{"compound": "disordered RuO2 layer on Ru(0001) with 3.8 OH per nm² (a model of ruthenium's native oxide) versus amorphous SiO2 with 4.1 OH per nm²", "system": "initial uptake of dimethylbis(methylcyclopentadienyl)hafnium with no inhibitor, partial pressure of the precursor: 10 Pa", "method": "transition-state theory on optB88-vdW//r2SCAN+rVV10 (no better than guessing on published processes)", "remark": "r2SCAN+rVV10 missed its lab check on sticking probabilities; first steps on ideal surfaces, not a film's selectivity; one patch of a glass that a learned potential made; the slab has a lower form; this approach missed its lab check on selectivity; uptake on oxidised Ru may be too high", "decades of uptake selectivity, oxidised Ru over SiO2, at 150 °C": 0.0, "decades of uptake selectivity, oxidised Ru over SiO2, at 250 °C": 0.1, "decades of uptake selectivity, oxidised Ru over SiO2, at 350 °C": 0.4}